Computed values

PBE predicts that a free-standing 2D crystal of ScInSe₂Te has a mean distance to the nearest neighbour of 2.773 Å, a height between the outermost atoms of 6.475 Å, a lattice constant a of 4.049 Å and a mean distance from the In site to its 6 nearest neighbours of 2.918 Å.